Computed values

[PBE+D3(BJ)] β-GaSe [P6₃/mmc]: ΔHf = -0.56 eV/atom [experimental value: GaSe (phase not stated): formation enthalpy -146.4 kJ/mol (298 K)]
[AM05] Ga₄N₆ScY [Cm] (remark: doubtful: it includes the strain energy of another functional's geometry): ΔHf = -1.00 eV/atom
[DFT (PBEsol)] fluorite-type In₂Pt: ΔHf = -0.48 eV/atom
[r2SCAN+rVV10] CoAgSi2 [Pmc21] (remark: doubtful: it includes the strain energy of another functional's geometry): ΔHf = -0.01 eV/atom
[PET-MAD-S 1.6+D3(BJ) (machine-learned potential)] Ba5Sr3Zn4S12 [Pm]: ΔHf = -2.07 eV/atom
[PET-MAD-S 1.6 (machine-learned potential)] AsF₆Na [Fm-3m]: ΔHf = -2.59 eV/atom
[optB86b-vdW] LiPSe₃TeZn [P1] (remark: doubtful: it includes the strain energy of another functional's geometry): ΔHf = -0.40 eV/atom
[PET-OMat-S (machine-learned potential)] Ge₂N₄Sn [R3m]: ΔHf = 0.11 eV/atom